formula & space group & functional & result \\
\hline
LiTlCd2Te4 & #121 & DD-r²SCANH with spin-orbit coupling & excess of the least direct gap over the band gap by DD-r2SCANH 0.00 eV \\
Ca8(HTe)(OH)15 & Cm & r²SCAN+rVV10 & volume 12.3 Å³ per atom \\
ZrTa2C3 & P-3m1 & r2SCAN meta-GGA & density 11.59 g/cm³; energy above competing phases 0 meV/atom; cohesive energy 8.24 eV/atom; states at Fermi level 0.27 per eV per atom \\
KNaBiS2 & #2 & HSE06 hybrid DFT & theoretical band gap 1.84 eV \\
SiTeSe & #12 & r²SCAN+rVV10 & density 4.11 g/cm³; energy above competing phases 32 meV/atom; cohesive energy 3.60 eV/atom \\
Hf6C5As2 & #164 & r²SCAN+rVV10 & energy of formation -0.96 eV per atom \\
(1 1 0)-oriented CuSiB6 surface & #64 & r2SCAN meta-GGA & surface energy 2.25 J/m² \\
Li2MgAl20 & #107 & r2SCAN meta-GGA & theoretical band gap 0.00 eV \\